Crystal  Symmetry  System  Theory  Calculated smallest valence-to-conduction band gap at the same k-point [eV]
monoclinic C$_{8}$H$_{10}$N$_{2}$O$_{3}$  #9  pressure: 2 GPa  HSE06+D3(BJ)  3.464